Calculated properties

1. Si(001)-(2×1)-H surface with SB steps (rebonded), reaction AsH3(g) + H* → AsH2* + H2(g) (exchange with a surface group; the two bonds swap partners) at a surface Si atom that is rebonded to a step, 4.73 nm² cell: ωB97M-V//r²SCAN+rVV10 with a CCSD(T) cluster correction (remark: not checked against measurements) adsorption energy of the reactant before it reacts (negative values mean binding) -0.31 eV, energy of the separated products relative to the separated reactants -0.38 eV, E$_{rxn}$ with the gaseous product still adsorbed, relative to the separated reactants -0.44 eV, energy needed to release the adsorbed product into the gas phase 0.07 eV